First-principles data

When Br on Si's site in FeSi-type RuSi [P213] is calculated with DD-RSH-CAM, the distance from the Br atom to its nearest neighbour, Ru (charge +1) is 2.37 Å, the displacement of the Br atom from the lattice site (charge +1) is 0.09 Å, the distance from the Br atom to its nearest neighbour, Ru (charge 0) is 2.37 Å and the displacement of the Br atom from the lattice site (charge 0) is 0.13 Å.